Simulation summary

When SnNb3S6 (space group P63/mcm, no. 193) is calculated with r²SCAN, the high-frequency edge of the phonon DOS is 400 cm⁻¹, the arithmetic mean of the phonon frequencies is 243 cm⁻¹, the equivalent Debye temperature for the first phonon frequency moment is 466 K, the width of the widest forbidden frequency range between phonon bands is 56 cm⁻¹, the zero-point energy is 45.2 meV/atom and the cv at 298 K is 0.372 J g⁻¹ K⁻¹.
We ran r2SCAN+U on RbMnCl3 (space group Pm-3m) and found that its high-frequency edge of the phonon DOS is 295 cm⁻¹ and its highest LO phonon frequency at Γ is 284 cm⁻¹.
When Bi4O3(BO3)2 (space group P21/c, no. 14) is calculated with r²SCAN, the high-frequency edge of the phonon DOS is 1330 cm⁻¹, the highest LO phonon frequency at Γ is 1330 cm⁻¹, the arithmetic mean of the phonon frequencies is 394 cm⁻¹, the equivalent Debye temperature for the first phonon frequency moment is 755 K, the width of the widest forbidden frequency range between phonon bands is 259 cm⁻¹ and the zero-point energy is 73.2 meV/atom.
When K3Co(CN)6 (space group P21/c, no. 14) is calculated with r²SCAN, the high-frequency edge of the phonon DOS is 2209 cm⁻¹.
We ran r2SCAN+rVV10 on α-caesium chloride and found that its high-frequency edge of the phonon DOS is 166 cm⁻¹, its highest LO phonon frequency at Γ is 166 cm⁻¹, its arithmetic mean of the phonon frequencies is 89 cm⁻¹, its equivalent Debye temperature for the first phonon frequency moment is 170 K, its width of the widest forbidden frequency range between phonon bands is 7 cm⁻¹ and its zero-point energy is 16.5 meV/atom. Experiment gives CsCl (Pm-3m) a zone-centre LO phonon of 164 cm⁻¹ and a Debye temperature of 175 K (from measurements near half the Debye temperature).
When CrHfNbO6 (space group P42nm) is calculated with r2SCAN+U, the high-frequency edge of the phonon DOS is 818 cm⁻¹, the arithmetic mean of the phonon frequencies is 377 cm⁻¹, the equivalent Debye temperature for the first phonon frequency moment is 724 K, the width of the widest forbidden frequency range between phonon bands is 25 cm⁻¹, the zero-point energy is 70.2 meV/atom and the cv at 298 K is 0.400 J g⁻¹ K⁻¹.
When K4(CO3)2·3H2O (space group C2/c, no. 15) is calculated with r2SCAN+rVV10, the high-frequency edge of the phonon DOS is 3391 cm⁻¹, the highest LO phonon frequency at Γ is 3391 cm⁻¹, the arithmetic mean of the phonon frequencies is 789 cm⁻¹, the equivalent Debye temperature for the first phonon frequency moment is 1513 K, the width of the widest forbidden frequency range between phonon bands is 1419 cm⁻¹ and the zero-point energy is 146.7 meV/atom.
We ran r2SCAN+U on SrMnIrO6 (space group P312, no. 149) and found that its high-frequency edge of the phonon DOS is 718 cm⁻¹, its arithmetic mean of the phonon frequencies is 375 cm⁻¹, its equivalent Debye temperature for the first phonon frequency moment is 719 K, its width of the widest forbidden frequency range between phonon bands is 100 cm⁻¹, its zero-point energy is 69.7 meV/atom and its cv at 298 K is 0.388 J g⁻¹ K⁻¹.